{"compound": "Li₂HgO₂", "space_group": "No. 139", "method": "r²SCAN+D4", "magnetization M [μB per atom]": 0.00}
{"compound": "α-PbO2", "space_group": "Pbcn", "method": "r²SCAN+rVV10", "magnetization M [μB per atom]": 0.00}
{"compound": "Rb₂Pb₂Si₄O₁₁", "space_group": "No. 2", "method": "DFT-r2SCAN", "magnetization M [μB per atom]": 0.00}
{"compound": "Zr₂Zn₃Ga₃", "space_group": "No. 69", "method": "DFT-r2SCAN", "magnetization M [μB per atom]": 0.00}
{"compound": "Mg₂CoH₆", "space_group": "No. 225", "method": "DFT-PBE", "magnetization M [μB per atom]": 0.00}
{"compound": "AgScS₂", "space_group": "No. 152", "method": "DFT-r2SCAN", "magnetization M [μB per atom]": 0.00}
{"compound": "Na2PbSnO3", "space_group": "R3", "method": "DFT-r2SCAN", "magnetization M [μB per atom]": 0.00}
{"compound": "LaNi₂Ge₂", "space_group": "No. 139", "method": "r²SCAN+rVV10", "magnetization M [μB per atom]": 0.00}
{"compound": "Rb₂CN₂ (rubidium cyanamide)", "space_group": "No. 12", "method": "r²SCAN+rVV10", "magnetization M [μB per atom]": 0.00}
{"compound": "Li₁₈Cu₅Cl₁₅", "space_group": "No. 38", "method": "optB86b-vdW", "magnetization M [μB per atom]": 0.00}
{"compound": "Hg₈Nb₈O₂₅Se₃", "space_group": "No. 81", "method": "DFT-r2SCAN", "magnetization M [μB per atom]": 0.00}
{"compound": "KCaCoH₆", "space_group": "No. 216", "method": "DFT-r2SCAN", "magnetization M [μB per atom]": 0.00}